reaction Zr(CH3)2Cp2* → Zr(CH2)(CH3)Cp2* + H* on Si-terminated ZrSi2(021) (axes c < a < b)
functional: RPBE//rev-vdW-DF2
activation energy from the adsorbed reactant: 0.89 eV
E_TS relative to the gas-phase reactant: 0.97 eV

reaction NiCl* → Ni* + Cl* on Ni/Si-terminated NiSi(010) (axes b < a < c)
functional: optB88-vdW//rev-vdW-DF2
remark: the same calculation in rev-vdW-DF2 missed its lab check; the saddle has no imaginary mode on a rigid slab; the saddle is mainly another motion than the bond's breaking
activation energy from the adsorbed reactant: 0.14 eV

dissociation of adsorbed IrF6 into adsorbed IrF5 and adsorbed F on the Si-terminated (011) surface of IrSi (b < a < c setting) precovered with 7.6 Si per nm², A = 1.57 nm²
functional: rev-vdW-DF2
remark: this method missed its lab check on clean surfaces' barriers; the surface itself rearranges; an adsorbed state may be short-lived; it may split as it lands; further bonds break past the saddle
activation energy from the adsorbed reactant: 0.09 eV

the reaction Co(CO)3(NO)* → Co(CO)3* + NO* on Al/Co-terminated CoAl(110) precovered with 4.4 CO per nm², 0.91 nm² cell
functional: optB88-vdW//rev-vdW-DF2
remark: the same calculation in rev-vdW-DF2 missed its lab check on clean surfaces' barriers; the saddle has no imaginary mode on a rigid slab
activation energy from the adsorbed reactant: 0.30 eV
E_TS relative to the gas-phase reactant: -2.33 eV

reaction TaHCp2(NH)* → TaCp2(NH)* + H* on N-terminated ε-TaN(10-11)
functional: rev-vdW-DF2
remark: this method missed its lab check
activation energy from the adsorbed reactant: 0.14 eV

C–SiI3 bond scission in cyclo[C(CH3)(SiI3)CHCHCHCH]* giving (MeCp)* + SiI3* on Si-terminated HfSi(210) (lattice axes b < c < a)
functional: r²SCAN+rVV10//rev-vdW-DF2
remark: the same calculation in rev-vdW-DF2 missed its lab check; an adsorbate has partly split; it probably has a faster way to split; further bonds break past the saddle
activation energy from the adsorbed reactant: 0.60 eV

SiH(CH3)3* dissociation into SiH(CH3)2* and CH3* on F-precovered Ru(0001) (11.8 F/nm²), A = 1.02 nm²
functional: RPBE//rev-vdW-DF2
remark: only an estimate, as no saddle converged; the reactant is unbound in this method, so this means little
activation energy from the adsorbed reactant: 2.74 eV

splitting of Al(CH3)* into Al* and CH3* on the Al-terminated (100) facet of NiAl
functional: rev-vdW-DF2
remark: this method missed its lab check; only an estimate, as no saddle converged
activation energy from the adsorbed reactant: 0.78 eV

AlH(CH3)2(a) → Al(CH3)2(a) + H(a) on Al-terminated Al3Ti(110) predosed to a coverage of 15.0 F atoms/nm², A = 1.4 nm²
functional: rev-vdW-DF2
remark: this method missed its lab check on clean surfaces' barriers; the surface itself rearranges; an adsorbed state may be short-lived; the layer has a lower arrangement that the search missed; the saddle has no imaginary mode on a rigid slab; may include a further rebuilding of the surface
activation energy from the adsorbed reactant: 0.21 eV

loss of one H atom from adsorbed CH3CH(CH3)OH to the Mo(110) surface, leaving CH3CH(CH3)O* and H*, at a CH2CHCHCH2 precoverage of 1.8 per nm², A = 1.12 nm²
functional: RPBE//rev-vdW-DF2
remark: the layer has a lower arrangement that the search missed; the reactant is unbound in this method, so this means little
activation energy from the adsorbed reactant: 0.36 eV

the reaction AlH3(N(CH3)3)* → AlH2(N(CH3)3)* + H* on Al-terminated γ-TiAl(110) precovered with 17.5 Al per nm², 1.37 nm² cell
functional: r²SCAN+rVV10//rev-vdW-DF2
remark: the same calculation in rev-vdW-DF2 missed its lab check on clean surfaces' barriers; the slab's lower magnetic state isn't used
activation energy from the adsorbed reactant: 0.39 eV
E_TS relative to the gas-phase reactant: -1.18 eV
difference in gas-referenced transition-state energy between the covered and clean surfaces (covered − clean): 0.75 eV

reaction RuF5* → RuF4* + F* on Ru/Si-terminated CsCl-type RuSi(110) precovered with 6.2 Cl per nm², A = 0.97 nm²
functional: rev-vdW-DF2
remark: this method missed its lab check on clean surfaces' barriers; the surface itself rearranges; an adsorbed state may be short-lived; the saddle has no imaginary mode on a rigid slab; the search may have missed a lower arrangement of the layer
activation energy from the adsorbed reactant: 0.03 eV

the reaction HCOOH* → HCO* + OH* on Ir(211) precovered with 1.6 (EtCp) per nm², 1.82 nm² cell
functional: r²SCAN+rVV10//rev-vdW-DF2
remark: the same calculation in rev-vdW-DF2 missed its lab check on clean surfaces' barriers
activation energy from the adsorbed reactant: 0.46 eV
E_a of the reverse step, with the products adsorbed apart as the reference: 1.44 eV

SiHCl3* → SiHCl2* + Cl* on the Si-terminated tetragonal MoSi2(112) surface with 8.1 CO/nm² preadsorbed, A = 1.24 nm²
functional: RPBE//rev-vdW-DF2
remark: the surface itself rearranges; the layer rearranges into a lower form than its reference; an adsorbed state may be short-lived; the layer has a lower arrangement that the search missed; the barrier may be too high, as the path starts above the reactants' lowest state; counts from the reactant's rearranged layer; the top may be too high, as its layer is in a higher form than the reactant's; may include a further rebuilding of the surface; a lower path, on which other bonds change too, may exist; the reactant is unbound in this method, so this means little
activation energy from the adsorbed reactant: 1.28 eV

SiH3CH3(a) → SiH2CH3(a) + H(a) on Si-terminated Mo3Si(110) predosed to a coverage of 8.9 Cl atoms/nm², A = 1.35 nm²
functional: optB88-vdW//rev-vdW-DF2
remark: the same calculation in rev-vdW-DF2 missed its lab check on clean surfaces' barriers; the layer rearranges into a higher form than its reference, and a lower one may exist; only an estimate, as no saddle converged
activation energy from the adsorbed reactant: 1.11 eV
E_a of the reverse step, with the products adsorbed apart as the reference: 0.41 eV
E_TS relative to the gas-phase reactant: 0.85 eV

the reaction Al(CH3)2Cl* → Al(CH3)2* + Cl* on Al-terminated Ni2Al3(10-11)
functional: RPBE//rev-vdW-DF2
activation energy from the adsorbed reactant: 0.25 eV
E_TS relative to the gas-phase reactant: -0.68 eV